Computed values

Calculations on a surface Ge atom (bonded to 4 Ge, and to Zr of the adsorbate; 1.7 Å below the adsorbate-free surface's top heavy atom) beside the adsorbed product of the step ZrCl4 → ZrCl3* + Cl* on bare Ge(100), with buckled dimers (p(2×2)) (coverage 0.78 per nm²) with r2SCAN ΔSCF on r2SCAN+rVV10 geometries (remark: its lab check passed, but had no case like this; a 3p hole stands in for the 3d one; the product may have lower forms) yield a Ge 3d5/2 binding energy (referenced to the vacuum level of the adsorbate-free surface, calibrated to one measured line) of 33.55 eV, a XPS chemical shift of Ge 3d5/2 from the substrate component of -0.25 eV, an initial-state contribution to the Ge 3d5/2 core-level shift relative to the substrate peak of -0.25 eV and a final-state (screening) contribution to the Ge 3d5/2 binding energy shift from the substrate line of 0.00 eV.